At the DFT (LDA) level, WMoS3Se (space group No. 6) (remark: doubtful) shows an electron effective mass of 0.56 m_e.
According to MACE-MPA-0+D3(BJ) (machine-learned potential), the In2GaAs3 (100) surface (space group No. 119) (8.4 Å film) has a surface energy of 0.68 J/m2.
At the r2SCAN+D3(BJ) level, the Y_{Th} defect in BaThBr6 (space group No. 51) (1 in 4) shows a lattice constant a of 9.497 Å, a lattice constant b of 4.464 Å, a lattice constant c of 11.75 Å, a mean distance from the doped site to its 9 nearest neighbours of 3.081 Å and a change in volume per atom of -0.490 %.
At the DFT (r2SCAN) level, the TiRuO4 (010) surface (space group No. 65) (6.6 Å film) shows an ionization potential of 5.74 eV.
At the DFT-PBE level, Li2TaNbO6 (space group R3) shows a computed band gap of 3.59 eV.
At the hybrid DFT (HSE06) level, rorisite (CaFCl) (space group No. 129) shows a computed widest gap near the Fermi level of 7.290 eV and a computed gap between filled and empty levels of 7.290 eV.
At the PET-OMAD-S (machine-learned potential) level, ZrTi2N3 (space group No. 71) shows a volume of 10.2 Å³/atom.
According to optB88-vdW, the Ca3BN3 (110) surface (space group No. 123) (7.6 Å film) has an electron affinity of 1.79 eV.
At the DFT (r2SCAN) level, the v_{P}^0 defect in cubic gallium(III) phosphide (32-atom cell, P-rich) (remark: doubtful: it includes the strain energy of another functional's geometry) shows a formation energy of 4.20 eV.
According to DFT-PBE, the NiIn2 (101) surface (space group No. 140) (4.2 Å film) has a mean distance to the nearest neighbour of 2.636 Å, a distance between the film's outermost nuclei of 2.462 Å and a shortest distance between two atoms of 2.553 Å.
According to DFT-PBEsol, Al6As2PSb3 (space group No. 8) has a bulk modulus of 62 GPa.
According to PET-MAD-S 1.6+D3(BJ) (machine-learned potential), Na4ZnCdS4 (space group No. 23) has a volume of 21.7 Å³/atom.
At the GFN1-xTB (tight binding) level, the P_{S} defect in 2H-molybdenum disulphide (space group No. 194) (6.25% P) (remark: doubtful: it relaxed to a cell whose proportions differ from the given one's by over 8%) shows a computed widest gap near the Fermi level of 0.577 eV and a computed gap between filled and empty levels of 0.000 eV.
At the r2SCAN+SOC level, the VW2Si6 (010) surface (space group No. 12) (4.5 Å film) shows a density of states within about 0.2 eV of the Fermi level of 0.593 states/eV per atom.
According to DFT-PBEsol, a 2D slab of YCI has a work function of 4.44 eV.
At the DFT-PBEsol level, the (100) surface of InGaTe5 (space group I-4) (7.9 Å film) shows an ionization potential of 5.31 eV.
At the DFT (LDA) level, MgHgS2 (space group P-4m2) shows a hole mass (harmonic mean over directions) of 0.312 m_e.
According to DFT-PBE, the B_{i}^0 defect in filled skutterudite LaFe4Sb12 (34-atom cell) has a largest shift of a host atom of 0.455 Å.
At the DFT (r2SCAN) level, Al2B2P3N (space group No. 156) (remark: doubtful: it includes the strain energy of another functional's geometry) shows an energy of mixing from AlBN2 and AlBP2 in the P3m1 structure of -10.36 meV/atom.
According to PET-MAD-S 1.6 (machine-learned potential), ordered TiSi0.5Ge0.5 (space group No. 47) has a formation energy of -0.51 eV/atom.
According to DFT (r2SCAN), Th4As3PTe4 (space group No. 121) has a density of 8.552 g/cm³, a mean distance to the nearest neighbour of 3.087 Å, a lattice constant a of 6.108 Å, a lattice constant c of 17.64 Å, a mean distance from As to its 8 nearest neighbours of 3.038 Å and a mean distance from P to its 8 nearest neighbours of 3.020 Å.
At the DFT-PBEsol level, the NiCu3 (11-20) surface (space group No. 166) (3.7 Å film) shows a computed band gap of 0.00 eV. In experiments on bulk Cu0.75Ni0.25 (alloy, Fm-3m), the band gap is 0 eV (metallic, no gap).
At the DFT-PBEsol level, the Mo_{Mn} defect in manganese aluminum boride MAB phase (space group No. 65) (10% Mo) shows a density of states within about 0.4 eV of the Fermi level of 0.595 states/eV per atom, a spin polarisation near the Fermi level of 16.48 %, a net spin moment of the cell of 2.988 μB and a largest spin moment on one atom of 0.497 μB.
At the DFT-PBEsol level, the HfTiAg (100) surface (space group No. 107) (4.6 Å film) shows a work function of 3.77 eV.
According to r2SCAN+rVV10, NbWS4 (space group P1) has a computed band gap of 0.00 eV.
At the DFT-PBEsol level, a (110) slab of W (tungsten) (about 11 Å thick, with Au for the outermost W) shows a mean distance to the nearest neighbour of 2.710 Å, a height between the outermost atoms of 9.014 Å and a distance from a replaced site to the nearest atom of the rest of the film of 2.803 Å.
According to DFT-PBEsol, a (100)-oriented surface of HfO2 (hafnia) (space group No. 137) (10.8 Å film) (remark: doubtful: it includes the strain energy of another functional's geometry) has a surface energy of 1.24 J/m2.
According to DFT-PBEsol, a sheet of Nb2STe3 has a density of states within about 0.4 eV of the Fermi level of 0.701 states/eV per atom.
According to DFT-PBE, the FeNiB2 (100) surface (space group No. 31) (9.2 Å film) (remark: doubtful) has a mean distance to the nearest neighbour of 1.939 Å, a distance between the film's outermost nuclei of 7.728 Å and a shortest distance between two atoms of 1.790 Å.
According to PET-OMat-S (machine-learned potential), Sn2SiGe3N8 (space group Pm) has a formation energy of -0.08 eV/atom.
At the DFT (LDA) level, In substituting for Sn in SnSiO4 (space group Cmmm) (1 in 4) shows a substitution energy of 2.01 eV.
According to PBE+D3(BJ), ordered Hf0.5Zr0.5Cl4 (space group No. 3) (remark: doubtful) has a volume of 27.3 Å³/atom.